Calculated properties

Within r2SCAN and r2SCAN+rVV10, hexagonal CdTe is found to have a static dielectric constant of 10. Experiment gives CdTe (zincblende, F-43m) a static permittivity of 10.2 (300 K).